{"formula": "GdIn6GaSe20", "sg": "P1, triclinic", "xc": "r²SCAN+rVV10", "remark": "the magnetic order is undecided", "maximum local magnetic moment [Bohr magnetons]": 6.97, "J_s [T]": 0.10, "energy advantage of parallel spin alignment over the best alternative arrangement [meV per magnetic atom]": 0.0}
{"formula": "Gd3ZrO5N", "sg": "Cmc2_1, orthorhombic", "xc": "HSE06 hybrid DFT", "remark": "the magnetic order is undecided", "maximum local magnetic moment [Bohr magnetons]": 6.87, "J_s [T]": 0.00, "energy advantage of parallel spin alignment over the best alternative arrangement [meV per magnetic atom]": -2}
{"formula": "PdHf2Te2", "sg": "I4/mmm, tetragonal", "xc": "r²SCAN+rVV10", "remark": "the magnetic order is undecided", "maximum local magnetic moment [Bohr magnetons]": 0.24, "J_s [T]": 0.00, "spin polarization ratio at the Fermi energy (absolute value) [%]": 0.00, "energy advantage of parallel spin alignment over the best alternative arrangement [meV per magnetic atom]": -3}
{"formula": "Fe9O10", "sg": "P-1", "xc": "r²SCAN+U", "maximum local magnetic moment [Bohr magnetons]": 3.63, "J_s [T]": 0.00, "energy advantage of parallel spin alignment over the best alternative arrangement [meV per magnetic atom]": -92, "observed": "Fe0.9O (alloy, Fm-3m): saturation magnetisation 0.251 T (298 K, anomalous ferromagnetic-like off-stoichiometric sputtered film, antiferromagnetic in bulk, SQUID magnetometry)"}
{"formula": "Mn3Bi", "sg": "Cmcm", "xc": "r2SCAN meta-GGA", "maximum local magnetic moment [Bohr magnetons]": 4.23, "J_s [T]": 0.00, "spin polarization ratio at the Fermi energy (absolute value) [%]": 0.00, "energy advantage of parallel spin alignment over the best alternative arrangement [meV per magnetic atom]": -107}
{"formula": "GdAl22Si6BO48", "sg": "Pm", "xc": "r2SCAN meta-GGA", "remark": "the magnetic order is undecided", "maximum local magnetic moment [Bohr magnetons]": 6.81, "J_s [T]": 0.11, "energy advantage of parallel spin alignment over the best alternative arrangement [meV per magnetic atom]": 0.0}
{"formula": "CaLa2O2", "sg": "I4/mmm, tetragonal", "xc": "r2SCAN meta-GGA", "maximum local magnetic moment [Bohr magnetons]": 0.16, "J_s [T]": 0.09, "spin polarization ratio at the Fermi energy (absolute value) [%]": 1}
{"formula": "Sr4AgO6", "sg": "C2/c", "xc": "r2SCAN meta-GGA", "maximum local magnetic moment [Bohr magnetons]": 0.28, "J_s [T]": 0.00, "energy advantage of parallel spin alignment over the best alternative arrangement [meV per magnetic atom]": -3}
{"formula": "MoCuIn26P26", "sg": "R3m", "xc": "r²SCAN+rVV10", "maximum local magnetic moment [Bohr magnetons]": 2.47, "J_s [T]": 0.00, "energy advantage of parallel spin alignment over the best alternative arrangement [meV per magnetic atom]": -77}
{"formula": "Sc6NbTe7Br7", "sg": "C2, monoclinic", "xc": "r²SCAN+D4", "remark": "the magnetic order is undecided", "maximum local magnetic moment [Bohr magnetons]": 1.29, "J_s [T]": 0.04, "energy advantage of parallel spin alignment over the best alternative arrangement [meV per magnetic atom]": 0.0}
{"formula": "OsIrAl3", "sg": "I4mm", "xc": "r2SCAN meta-GGA", "remark": "the magnetic order is undecided", "maximum local magnetic moment [Bohr magnetons]": 0.08, "J_s [T]": 0.01, "spin polarization ratio at the Fermi energy (absolute value) [%]": 43}
{"formula": "Co9Ga8Sb2", "sg": "C2/m, monoclinic", "xc": "r2SCAN meta-GGA", "maximum local magnetic moment [Bohr magnetons]": 0.77, "J_s [T]": 0.00, "spin polarization ratio at the Fermi energy (absolute value) [%]": 0.00, "energy advantage of parallel spin alignment over the best alternative arrangement [meV per magnetic atom]": -26}
{"formula": "Y3UGe3", "sg": "R3c", "xc": "r2SCAN meta-GGA", "remark": "the magnetic order is undecided", "maximum local magnetic moment [Bohr magnetons]": 2.48, "J_s [T]": 0.20, "spin polarization ratio at the Fermi energy (absolute value) [%]": 87}
{"formula": "BaNb3O6", "sg": "Immm", "xc": "r2SCAN meta-GGA", "remark": "the magnetic order is undecided", "maximum local magnetic moment [Bohr magnetons]": 0.09, "J_s [T]": 0.03, "spin polarization ratio at the Fermi energy (absolute value) [%]": 32}
{"formula": "VCoGa2", "sg": "Fm-3m, cubic", "xc": "r²SCAN+rVV10", "maximum local magnetic moment [Bohr magnetons]": 2.01, "J_s [T]": 0.63, "spin polarization ratio at the Fermi energy (absolute value) [%]": 11, "energy advantage of parallel spin alignment over the best alternative arrangement [meV per magnetic atom]": 123}
{"formula": "Mn9Ag2Al5", "sg": "P4mm, tetragonal", "xc": "r2SCAN meta-GGA", "remark": "the magnetic order is undecided", "maximum local magnetic moment [Bohr magnetons]": 3.88, "J_s [T]": 0.48, "spin polarization ratio at the Fermi energy (absolute value) [%]": 15}